Formula & Space group & System & Theory & Remark & Result \\
\hline
In$_2$Zn$_3$O$_6$ & R3m & -1.5% (0001) biaxial strain & PBEsol & without LO-TO splitting & highest zone-center phonon frequency 747 cm⁻¹ \\
Al$_4$NPAs$_2$ & P-42m & +2% equibiaxial strain in (001), other strain components zero & HSE06 & - & lowest optical phonon at the zone centre (negative if imaginary) 121.6 cm⁻¹ \\